Simulation summary

face-centered cubic Ag by GGA-PBE -> direction-averaged Drude plasma frequency 8.987 eV, mean ρ$_0$ × λ over crystal directions 8.675 10⁻¹⁶ Ω m², density of states N(E) averaged over approximately E$_F$ ± 0.4 eV 0.311 states/eV per atom [experimental value: plasma energy = 9 eV]
Ga1 Mg6 Sb1 (space group No. 25), substitutional bismuth on the antimony site (Bi$_{Sb}$), site fraction 1/4 by GGA-PBE (remark: doubtful: it includes the strain energy of another functional's geometry) -> energy of substitution 0.22 eV